First-principles data

Na2Se2 in P63/mmc | r2SCAN+rVV10 | average volume of sodium atoms by Bader partitioning: 9.7 Å³ | average volume of selenium atoms by Bader partitioning: 39.7 Å³
Sr₃PtAg in P2₁/c, no. 14 | r2SCAN meta-GGA | average volume of strontium atoms by Bader partitioning: 25.8 Å³ | average volume of platinum atoms by Bader partitioning: 43.7 Å³ | average volume of silver atoms by Bader partitioning: 47.7 Å³
YCu₃(OH)₆Cl₃ in P-3m1, no. 164 | r2SCAN+U | average volume of yttrium atoms by Bader partitioning: 12.5 Å³ | average volume of copper atoms by Bader partitioning: 10.1 Å³ | average volume of oxygen atoms by Bader partitioning: 12.9 Å³ | average volume of hydrogen atoms by Bader partitioning: 2.2 Å³ | average volume of chlorine atoms by Bader partitioning: 29.5 Å³
MgCoB in P4/nmm, no. 129 | r2SCAN meta-GGA | average volume of magnesium atoms by Bader partitioning: 6.1 Å³ | average volume of cobalt atoms by Bader partitioning: 11.9 Å³ | average volume of boron atoms by Bader partitioning: 16.6 Å³
CaAgAu in Imm2, no. 44 | r2SCAN meta-GGA | average volume of calcium atoms by Bader partitioning: 14.4 Å³ | average volume of silver atoms by Bader partitioning: 24.2 Å³ | average volume of gold atoms by Bader partitioning: 29.1 Å³
Y₂ZrInC in P4/mmm, no. 123 | r2SCAN meta-GGA | average volume of yttrium atoms by Bader partitioning: 16.4 Å³ | average volume of zirconium atoms by Bader partitioning: 19.0 Å³ | average volume of indium atoms by Bader partitioning: 40.5 Å³ | average volume of carbon atoms by Bader partitioning: 17.8 Å³
Sc₈AlC₄ in I4/m, no. 87 | r2SCAN meta-GGA | average volume of scandium atoms by Bader partitioning: 12.8 Å³ | average volume of aluminum atoms by Bader partitioning: 43.0 Å³ | average volume of carbon atoms by Bader partitioning: 19.5 Å³
Pr₂US₅ in Pnma, no. 62 | r2SCAN meta-GGA | average volume of praseodymium atoms by Bader partitioning: 19.3 Å³ | average volume of uranium atoms by Bader partitioning: 18.9 Å³ | average volume of sulfur atoms by Bader partitioning: 25.7 Å³